Simulation summary

| Formula | Symmetry | Case | Theory | Result |
|---|---|---|---|---|
| TiTa4Mo | C2/m | - | r2SCAN+D3(BJ)-ATM+SOC | density of states within about 0.2 eV of the Fermi energy 1.213 states/eV per atom |
| WTi5N3 | P3m1 | - | r2SCAN+SOC | density of states within about 0.2 eV of the Fermi energy 0.686 states/eV per atom |
| MgSn2 | C2/m | fixed InSn2 cell | r²SCAN | density of states within about 0.2 eV of the Fermi energy 0.535 states/eV per atom; Fermi-surface average of v_F 10.05 10⁵ m/s; Drude plasma energy ħω_p averaged over directions 8.865 eV; directionally averaged resistivity–mean free path product 8.202 10⁻¹⁶ Ω m² |
| hcp Cd | - | uniaxially strained by -0.75% along [11-20] | r²SCAN | density of states within about 0.2 eV of the Fermi energy 0.257 states/eV per atom; Drude plasma energy ħω_p averaged over directions 7.839 eV |